DFT results

## amorphous InGaZnO4 of low density (5.53 g/cm³), hydroxyl's O at interstitial H (charge +1)
HSE06 ΔSCF on r²SCAN geometries results
remark: a learned potential made the glass; without the cell's charged background, about 0.2 eV higher per unit of positive charge; some sites aren't minima in HSE06; some sites include a lasting rearrangement of the glass
core-level O 1s binding-energy shift (relative to its element's mean in the defect-free film, mean over 32 sites): 1.61 eV
core-level O 1s binding-energy shift (relative to its element's mean in the defect-free film, lowest of 32 sites): 0.58 eV
core-level O 1s binding-energy shift (relative to its element's mean in the defect-free film, highest of 32 sites): 2.64 eV
core-level O 1s binding-energy shift (relative to its element's mean in the defect-free film, mean over the 5 sites where it's bonded to 1 Ga and 2 Zn): 2.19 eV
core-level O 1s binding-energy shift (relative to its element's mean in the defect-free film, mean over the 4 sites where it's bonded to 2 In): 1.30 eV
core-level O 1s binding-energy shift (relative to its element's mean in the defect-free film, mean over the 5 sites where it's bonded to 2 In and 1 Zn): 1.41 eV

## quartz (silica) (P3221), H_i–Mg_Si, charge -1, atom: O with 1 Si at 1.56 Å and 1 Mg at 1.84 Å, 1.8 Å from the defect
r²SCAN ΔSCF results
remark: such values missed their lab check
core-level O 1s binding-energy shift (relative to the perfect crystal): -3.26 eV
initial-state part of the O 1s shift (relative to the perfect crystal): -3.02 eV
final-state (screening) part of the O 1s shift (relative to the perfect crystal): -0.24 eV